DFT results

W (110), bare, inhibitor layer of acetic acid (bound by AcOH → C2H3O2* + ½ H2), 1.48 nm² periodic slab model; rev-vdW-DF2//r2SCAN+rVV10 (remark: r2SCAN+rVV10 missed its lab check on layers' densities and losses); reaction energy per molecule for raising the grafting density from 0 to 0.7 nm⁻²: -2.10 eV; reaction energy per molecule for raising the grafting density from 0.7 to 1.3 nm⁻²: -2.14 eV; reaction energy per molecule for raising the grafting density from 1.3 to 2.7 nm⁻²: -2.15 eV; reaction energy per molecule for raising the grafting density from 2.7 to 3.4 nm⁻²: -2.21 eV; reaction energy per molecule for raising the grafting density from 3.4 to 4 nm⁻²: -2.29 eV; reaction energy per molecule for raising the grafting density from 4 to 4.7 nm⁻²: -2.20 eV